Simulation summary

Compound	Space group	Theory	Volume [Å³ per atom]
Ta2Nb2CN	P3m1	PET-MAD-S 1.6 (machine-learned potential)	13.8
WTaAs3	C2/m	r2SCAN	18.3
CoYSi	P4/nmm	r2SCAN	17.5
Ca3Hg2AsP3	Cm	PET-OMAD-S (machine-learned potential)	21.8
IrMoZrHf	F-43m	r2SCAN	17.7
CuLuO3	R-3c	r2SCAN	10.4
Pt8Si	I4/mmm	PBEsol	14.7
CsSrBr3	R-3	HSE06	45.8
Ni5Co4	I4/mmm	EAM (force field)	11.0
SnAgNi2	Ama2	r2SCAN	14.5
In7Mg2Ba3	R-3m	PBEsol	28.4
Cu5Sc	F-43m	PBEsol	12.9
RuMoNb3	Cmcm	r²SCAN+SOC	16.6
double perovskite Ba2NaO6I	-	MACE-MPA-0 (machine-learned potential)	15.2
ordered InAl1.5Ga0.5NAs2	P1	PBEsol	19.5
CaHSBr	P63mc	HSE06	26.9